Simulation summary

At the r2SCAN meta-GGA level, B replacing O (site 1 of 3) in γ-Ti3O5 (1/20 substitution) shows a density of electronic states g(E) within roughly 0.4 eV on either side of the Fermi level of 0.505 states/eV per atom.